DFT results

* RhNi₂Se₄ in P1̄: r2SCAN colour CIELAB (L*) 77, colour CIELAB (a*) -1, colour CIELAB (b*) 3, colour CIELAB (C*) 3
* Zn₅Au₅Sr₂ in Pmmm: r2SCAN unscreened plasma energy of free electrons 6.12 eV, least unscreened plasma energy over polarisations 4.98 eV, lowest plasmon 8.32 eV, plasmonic quality −ε1/ε2 at 633 nm 1.3, sunlight absorbed by an opaque piece 23 %, daylight through a 10 nm film 37 %
* Na2InCrSe4 in P2/m: r2SCAN electron effective mass 0.84 electron masses
* NaAc2InTe4 in P2/m: r2SCAN+rVV10 electron effective mass 0.51 electron masses